First-principles data

## InAl3Sb2As2 (Cm)
MACE-MPA-0 (machine-learned potential) results
θD from elastic constants: 253.8 K